DFT results

The (11-20) facet of Sc3S2 (R-3m) (d_slab = 5.3 Å) was studied in r²SCAN, where its theoretical electronic band gap equals 0.0 eV.

The (110) facet of In2SnS (I-42d) (d_slab = 4.4 Å) was studied in HSE, where its theoretical electronic band gap equals 1.6 eV.

Within HSE, a thin (100)-oriented layer of Mn3Ga2Al2 (ca. 8 Å thick, in the ordered crystal's own setting, outermost Al sites occupied by Sn) is found to have a theoretical electronic band gap of 0.0 eV.

Within HSE, the (010) facet of SrBiO2Br (P21/m) (d_slab = 6.4 Å) (remark: doubtful: the cell's symmetry or starting geometry may have kept it from a lower structure) is found to have a theoretical electronic band gap of 4.3 eV.

Within DFT-LDA, the (010) facet of Sc2GaAlN4 (C2/m) (d_slab = 6.1 Å) is found to have a theoretical electronic band gap of 1.4 eV.

Si2Se (Cmcm) was studied in HSE, where its theoretical electronic band gap equals 0.5 eV.

Within HISS, Mn2Fe5Co (P3m1) is found to have a theoretical electronic band gap of 0.0 eV.

ScGaSi2O7 (C2) was studied in HSE, where its theoretical electronic band gap equals 6.1 eV.

Within r²SCAN, NaAcPb2Se3S (Imm2) is found to have a theoretical electronic band gap of 1.3 eV.

An atomically thin sheet of SiTe (C2) (1-layer slab) was studied in HSEsol, where its theoretical electronic band gap equals 1.1 eV. As measured, bulk SiTe (amorphous) has an optical gap of 1.24 eV (mobility edge to mobility edge transition, pump-probe reflectivity).

Within r2SCAN+rVV10, an atomically thin sheet of BiSb2GaTe6 (P1) (2 layers thick) is found to have a theoretical electronic band gap of 0.6 eV.

Within HSEsol, the (010) facet of CaPb4S5 (Immm) (d_slab = 8.8 Å) is found to have a theoretical electronic band gap of 1.6 eV.

W4Mn3Cr5Ge2Si2 (Fmm2) was studied in HSEsol, where its theoretical electronic band gap equals 0.0 eV.

The (100) facet of Mg2In5Bi (Pbam) (d_slab = 13.6 Å) was studied in HSE, where its theoretical electronic band gap equals 0.0 eV.

Within mBEEF, an atomically thin sheet of HfBiTe (R-3m) (3 layers thick) is found to have a theoretical electronic band gap of 0.0 eV.

BaAg2Al2 (I4/mmm) was studied in mBEEF, where its theoretical electronic band gap equals 0.0 eV.